At the PBE0-D3(BJ) level, the gas-phase reaction Cr(CO)5(NMe3) → Cr(CO)4(NMe3) + CO shows a d(Cr-C) to the leaving ligand in the reactant of 1.883 Å, a total bond order to the leaving ligand (Wiberg-Mayer analysis) of 0.81, a compliance-based force constant of the bond that breaks of 236 N/m, a net charge on the dissociating ligand in the undissociated reactant from Bader analysis of -0.25 e and an electronic bond dissociation energy without fragment relaxation of 189 kJ/mol.
According to PBE0-D3(BJ), the gas-phase reaction Cr(CO)5(CNMe) → Cr(CO)4(CNMe) + CO (CNMe: methyl isocyanide) has a d(Cr-C) to the leaving ligand in the reactant of 1.884 Å, a total bond order to the leaving ligand (Wiberg-Mayer analysis) of 0.78, a compliance-based force constant of the bond that breaks of 246 N/m, a net charge on the dissociating ligand in the undissociated reactant from Bader analysis of -0.22 e and an electronic bond dissociation energy without fragment relaxation of 199 kJ/mol.